Computed values

PET-OMAD-S (machine-learned potential) gives Y6C2NTe3 (C2/m) (remark: without LO-TO splitting) a highest zone-center phonon frequency of 408 cm⁻¹.
HSE predicts that a neutral native Ca interstitial (Caᵢ) in Cs₂CaH₄ (#139) (35-atom cell) (remark: doubtful: the moment doesn't fit the electron count, so bands are partly filled on this k-mesh) has a calculated widest gap near the Fermi level of 3.555 eV, a calculated gap between filled and empty levels of 0.000 eV, a net spin moment of the cell of 1 μB and a largest spin moment on one atom of 0.131 μB.
SevenNet-0 (machine-learned potential) predicts that BaCaAuO₂Cl (#10) has a formation energy of -2.12 eV per atom.
r²SCAN gives P-site Se (Se_{P}) (site 4 of 6) in AlB₂P₃ (#156) (1 in 18) a lattice constant a of 3.380 Å, a lattice constant c of 17.48 Å, a mean distance from the doped site to its nearest neighbour of 2.138 Å and a change in volume per atom of 0.252 %.
r²SCAN gives V3CrAl5 (Imm2) (remark: doubtful: the cell and its end members may not have kept one structure) an energy of mixing from V4Al5 and Cr4Al5 in the I4/mmm structure of -39.97 meV/atom.
SevenNet-0 (machine-learned potential) predicts that Sr₃PbO₄ (#221) has an elastic Debye temperature of 314.9 K.
r²SCAN gives the (001) surface of RhGe (Pnma) (6.5 Å film) (remark: doubtful: it includes the strain energy of another functional's geometry) a surface energy of 1.68 J/m².
HISS predicts that the (0 0 1) surface of BaAgSn (#198) (14.5 Å film) has a density of states within about 0.2 eV of the Fermi level of 0.416 states/eV per atom.
HSE gives a neutral Al vacancy (next to 2 As and 2 P) in Al2B4PAs5 (Cm) (36-atom cell) (remark: doubtful) a net spin moment of the cell of 0.000 μB and a largest spin moment on one atom of 0.000 μB.
PBEsol+D3 predicts that the (0 1 0) surface of BaMgSi (#62) (9.5 Å film) has a surface energy of 1.04 J/m².
mBJ gives Ta-site Sr (Sr_{Ta}) in M-YTaO₄ (1 in 4) a net spin moment of the cell of 1 μB and a largest spin moment on one atom of 0.701 μB.
r2SCAN+D3(BJ) gives a neutral Ga-site vacancy (V_{Ga}) (next to 4 As) in In₃Ga₄P₄As₃ (#160) (42-atom cell) (remark: doubtful: the moment doesn't fit the electron count, so bands are partly filled on this k-mesh) a net spin moment of the cell of 0.556 μB and a largest spin moment on one atom of 0.052 μB.
r²SCAN predicts that the (0 0 1) surface of SrMoO₄ (#14) (10.5 Å film) has an ionization potential of 7.60 eV.
HSE predicts that Ti-site Rh (Rh_{Ti}) in ilmenite NiTiO₃ (#148) (1 in 8) (remark: not the ground state; doubtful) has a calculated widest gap near the Fermi level of 1.983 eV, a calculated gap between filled and empty levels of 1.093 eV, a net spin moment of the cell of 15 μB and a largest spin moment on one atom of 1.715 μB.
GGA-PBEsol gives neutral interstitial Li (Liᵢ) in Ge₃SSeTe (#1) (36-atom cell, from the pure elements) a formation energy of -0.37 eV.
WC gives a neutral O-site vacancy (V_{O}) in Cs₃OsO₄ (#139) (32-atom cell, from the pure elements) (remark: doubtful: it includes the strain energy of another functional's geometry) a formation energy of 2.87 eV.